Computed values

At the r2SCAN+rVV10 level, tetragonal PbClF(001) on top of tetragonal CaHI(001) shows a work of separation of 0.326 J/m², a shortest distance across of 3.74 Å and an interface dipole of 0.464 eV. According to r2SCAN+rVV10, orthorhombic YF3(010) on top of orthorhombic Zn2SnO4(100) [spinel (110)] has a work of separation of 0.833 J/m², a shortest distance across of 1.97 Å and an interface dipole of 0.284 eV.